Mo₃PtB₄ (space group Pmmm, orthorhombic) / OFR2 / optical reflectance for 589 nm light 61.16 % / index of refraction n for 589 nm light 3.221 / optical constant k at λ = 589 nm 3.918 / index of refraction n for 193 nm light 2.050 / optical constant k at λ = 193 nm 2.372
tetragonal TaRu, uniaxial strain ∥ [001]: +1.5% / r²SCAN / optical reflectance for 589 nm light 50.69 % / index of refraction n for 589 nm light 4.013 / optical constant k at λ = 589 nm 2.724 / index of refraction n for 193 nm light 1.460